First-principles data

- MoI3 adsorbed on Si-terminated hexagonal MoSi2(10-11): RPBE//rev-vdW-DF2 (remark: the same calculation in rev-vdW-DF2 missed its lab check on binding energies; the surface itself rearranges; some starts fell apart, so it may be short-lived) harmonic-oscillator adsorption free energy at 10 Pa, 200 °C -1.07 eV, harmonic-oscillator adsorption free energy at 10 Pa, 300 °C -0.77 eV, harmonic-oscillator adsorption free energy at 10 Pa, 400 °C -0.47 eV
- AlHF2 on the (110) surface of molybdenum: RPBE//rev-vdW-DF2 (remark: the same calculation in rev-vdW-DF2 missed its lab check on binding energies; a bond is so stretched that an adsorbate may be little more than its pieces) harmonic-oscillator adsorption free energy at 10 Pa, 200 °C -0.66 eV, harmonic-oscillator adsorption free energy at 10 Pa, 300 °C -0.41 eV, harmonic-oscillator adsorption free energy at 10 Pa, 400 °C -0.17 eV
- Ru(Me-amd)2(CO)2 adsorbed on Ru(10-15), Me-amd: N,N'-dimethylacetamidinate: r2SCAN+rVV10//rev-vdW-DF2 (remark: the same calculation in rev-vdW-DF2 missed its lab check on binding energies; some starts fell apart, so it may be short-lived) harmonic-oscillator adsorption free energy at 10 Pa, 200 °C -4.41 eV, harmonic-oscillator adsorption free energy at 10 Pa, 300 °C -3.97 eV, harmonic-oscillator adsorption free energy at 10 Pa, 400 °C -3.54 eV